Simulation summary

r2SCAN meta-GGA predicts that Rb2Li2ThO4 (space group C2/m) (+1.5% biaxial strain in the (010) plane) has a maximum distance from O to its first-shell neighbors of 2.322 Å and an ε⊥ (normal to the (010) plane) of -0.412 %.
r2SCAN+D3(BJ) predicts that pyrophyllite dehydroxylate (Al2Si4O11) (+1.5% biaxial strain in the (001) plane) has a maximum distance from O to its first-shell neighbors of 1.956 Å and an ε⊥ (normal to the (001) plane) of -0.209 %.
r2SCAN meta-GGA gives Mg3ZnO4 (space group C2/m) (+0.75% biaxial strain in the (100) plane) a maximum distance from O to its first-shell neighbors of 2.145 Å and an ε⊥ (normal to the (100) plane) of -0.341 %.
HSE06 hybrid DFT predicts that ZnWO4 (space group P2/c) (-1% uniaxial strain along [010]) has a maximum distance from O to its first-shell neighbors of 2.130 Å and a ⟨ε⊥⟩ of 0.268 %.
HSE06 hybrid DFT predicts that YScGe2O7 (space group C2) (-0.8% biaxial strain in the (001) plane) has a maximum distance from O to its first-shell neighbors of 1.756 Å and an ε⊥ (normal to the (001) plane) of 0.834 %.
HSE06 hybrid DFT gives WAlO4 (space group C2/m) (-1% biaxial strain in the (001) plane) a maximum distance from O to its first-shell neighbors of 2.011 Å and an ε⊥ (normal to the (001) plane) of 0.965 %.
HSE06 hybrid DFT gives Bi4Se3O4 (space group Amm2) (-2.4% biaxial strain in the (010) plane) a maximum distance from O to its first-shell neighbors of 2.397 Å and an ε⊥ (normal to the (010) plane) of 1.911 %.
r2SCAN meta-GGA predicts that pseudobrookite-type Al2TiO5 (+2.4% uniaxial strain along [010]) has a maximum distance from O to its first-shell neighbors of 2.147 Å and a ⟨ε⊥⟩ of -0.531 %.
r2SCAN meta-GGA predicts that CaGeO3 perovskite (space group Pnma) has a maximum distance from O to its first-shell neighbors of 1.904 Å.
HSE06 hybrid DFT gives ZnTeO4 (space group P2/c) (+1.2% biaxial strain in the (010) plane) a maximum distance from O to its first-shell neighbors of 2.223 Å and an ε⊥ (normal to the (010) plane) of -1.102 %.
r2SCAN meta-GGA predicts that PNO (space group I212121) (+1% biaxial strain in the (010) plane) has a maximum distance from O to its first-shell neighbors of 1.595 Å and an ε⊥ (normal to the (010) plane) of -0.024 %.
r2SCAN meta-GGA gives beta-Ga2O3 (-1.2% biaxial strain in the (100) plane) a maximum distance from O to its first-shell neighbors of 2.055 Å and an ε⊥ (normal to the (100) plane) of 1.457 %.
r2SCAN meta-GGA gives TiO2-II (space group Pbcn) a maximum distance from O to its first-shell neighbors of 2.096 Å.
DFT (PBEsol) predicts that Ta2O5 (space group Cmmm) (at 1.5 GPa) has a maximum distance from O to its first-shell neighbors of 2.191 Å and a relative volume change of -0.641 %.
r2SCAN meta-GGA gives WInO4 (space group P2_1/c) (-3.6% uniaxial strain along [100]) a maximum distance from O to its first-shell neighbors of 2.170 Å and a ⟨ε⊥⟩ of 1.224 %.
DFT (PBEsol) gives Ba2Er2O5 (space group C2/m) (+0.75% biaxial strain in the (010) plane) a maximum distance from O to its first-shell neighbors of 3.099 Å and an ε⊥ (normal to the (010) plane) of -0.839 %.